{"compound": "alpha-quartz O₂Si", "space_group": "P3₂21, #154", "system": "O-Sn pair (Oᵢ–Sn_Si), charge 0, C1 symmetry, local vibrational mode: the only one, in a phonon gap", "method": "r2SCAN", "remark": "its lab check passed, but had no case like this", "harmonic vibrational frequency [cm^-1]": 925, "ω_harm (¹⁶O→¹⁸O at defect O) [cm^-1]": 914, "harmonic vibrational frequency with one ¹⁶O atom 1.51 Å from the defect's O replaced by ¹⁸O [cm^-1]": 898}
{"compound": "H-passivated Si(001)-2×1", "system": "band of the twist of GeH2 bonded to two Si (mixed with the wag of GeH2 bonded to two Si; one mode per cell) at the reacting site before the step H* + H* → H2(g) (with one atom from each of two neighbouring top atoms that aren't dimerised (SiH-H and GeH-H); each site atom also has an outer H), cell area 2.4 nm²", "method": "PBEsol", "harmonic frequency [cm^-1]": 553}